When the removal of one surface atom as SiF4(g) on bare buckled-dimer Si(100), p(2×2) cell, following HF adsorption to 6.8 × 10¹⁴ molecules cm⁻² (surface unit cell of 1.18 nm²) is calculated with r2SCAN+rVV10 (remark: not checked against measurements; a rebuilt layer, which a real surface needn't reach; an upper bound), the removal energy (at the easiest site found, with any ligands taken from the surface) is 2.56 eV. When the removal of one surface atom as NO(g) on initially clean TiN(100) after O-for-N substitution at 2.8 nm⁻² (surface unit cell of 0.71 nm²) is calculated with r2SCAN+rVV10 (remark: not checked against measurements; an upper bound), the removal energy (at the easiest site found, with any ligands taken from the surface) is 10.39 eV. When the removal of one surface atom as PtBr2(g) on platinum (111) surface, bare before adsorption, with 11.2 × 10¹⁴ Br atoms/cm² adsorbed (surface unit cell of 0.80 nm²) is calculated with r2SCAN+rVV10 (remark: not checked against measurements; a rebuilt layer, which a real surface needn't reach; an upper bound; r2SCAN+rVV10's magnetism here may be an artefact), the removal energy (at the easiest site found, with any ligands taken from the surface) is 2.66 eV. When the removal of one surface atom as AlCl(g) on aluminum (110) surface, bare before adsorption, with 8.9 × 10¹⁴ Cl atoms/cm² adsorbed (surface unit cell of 0.90 nm²) is calculated with RPBE//r2SCAN+rVV10 (remark: not checked against measurements; a rebuilt layer, which a real surface needn't reach; an upper bound), the removal energy (at the easiest site found, with any ligands taken from the surface) is 1.32 eV.